Calculated properties

Within r2SCAN meta-GGA, TaTiCo2 (No. 11) is found to have an average Ti-site bond length (7 nearest neighbors) of 2.534 Å.